DFT results

| crystal | case | method | remark | result |
|---|---|---|---|---|
| SiH2I on the Mo/Si-terminated (110) surface of tetragonal MoSi2 | - | rev-vdW-DF2 | this method missed its lab check; some starts fell apart, so it may be short-lived | formation energy (against SiH4(g), HI(g) and H2(g)) -2.42 eV |
| an interstitial N2 molecule in amorphous InGaZnO4 of low density (4.75 g/cm³) | at a site beside a void where it rests at charge 0 as an N2 molecule, with N bonded to no metal, and N bonded to Zn at 2.30 Å, Fermi level at the conduction band minimum, against N2 gas | HSE06 (relaxed in HSE06) | a learned potential made the glass; not checked against measurements; without dispersion; one site in one model | formation energy (charge 0) -0.15 eV |
| CH3CCHC(CH3)O adsorbate on the Al/Co-terminated CoAl(110) facet | - | optB88-vdW//rev-vdW-DF2 | the same calculation in rev-vdW-DF2 missed its lab check | formation energy (against CH4(g), H2O(g) and H2(g)) 3.96 eV |
| NH2NH(ads) on NH-precovered Mo(110) with a NH areal density of 12.5 × 10^14 cm⁻² | periodic surface cell of 1.12 square nanometres | optB88-vdW//rev-vdW-DF2 | the same calculation in rev-vdW-DF2 missed its lab check on clean surfaces | formation energy (against NH3(g) and H2(g)) 1.00 eV; change in adsorption energy from the clean surface (positive if weaker) 1.40 eV |
| RuO(OH) adsorbed on Ru(0001) | - | optB88-vdW//rev-vdW-DF2 | the same calculation in rev-vdW-DF2 missed its lab check | formation energy (against Ru(s), H2O(g) and H2(g)) 0.24 eV |
| Ti(CH3CH(CH3)O)3* on Al-terminated Al3Ti(110) | - | RPBE//rev-vdW-DF2 | the same calculation in rev-vdW-DF2 missed its lab check | formation energy (against Ti(s), CH4(g), H2O(g) and H2(g)) 4.16 eV |
| molecular N2 trapped interstitially in an amorphous In/Ga/Zn oxide, In:Ga:Zn = 4:1:1 | void-adjacent site where it sits as molecular N2 in charge state 0, neither N bonded to a metal, EF at the CBM, relative to N2 gas | HSE06 (relaxed in HSE06) | a learned potential made the glass; not checked against measurements; without dispersion; one site in one model | formation energy (charge 0) 1.85 eV |
| surface-bound CFCCHC(CF2)O on aluminum-terminated θ-CuAl2(001) | - | r²SCAN+rVV10//rev-vdW-DF2 | the same calculation in rev-vdW-DF2 missed its lab check | formation energy (against H2O(g), CH4(g), HF(g) and H2(g)) 8.06 eV |